DFT (r2SCAN) gives Y2ZnIn2 (space group Amm2, orthorhombic) a (ρλ)_max (worst transport axis) of 20.3 ×10⁻¹⁶ Ω m² and a spin polarization P of the electric current of -16 %.

DFT (r2SCAN) predicts that Zr4BiAs2P (space group P-6m2, hexagonal) has a (ρλ)_max (worst transport axis) of 63.5 ×10⁻¹⁶ Ω m².

DFT (r2SCAN) gives Pd2GeAs (space group Pmc2_1, orthorhombic) a (ρλ)_max (worst transport axis) of 15.6 ×10⁻¹⁶ Ω m².

DFT (r2SCAN) gives Cu2HgF4 (space group C2/c) a (ρλ)_max (worst transport axis) of 111 ×10⁻¹⁶ Ω m² and a spin polarization P of the electric current of 21 %.